DFT results

bare Rh(111), surface Rh atom (bonded to 9 Rh, and to Co of the adsorbate; level with the adsorbate-free surface's top heavy atom) beside intact adsorbed CoCp(CO)2, coverage 1.01 per nm² / PBEsol ΔSCF on r²SCAN+rVV10 geometries (remark: its lab check passed, but had no case like this; at best metastable, as a reacted form is lower) / core-level Rh 3d5/2 binding energy (from the Fermi level, calibrated to one measured line): 306.91 eV / core-level Rh 3d5/2 binding-energy shift (relative to the substrate's own line): -0.31 eV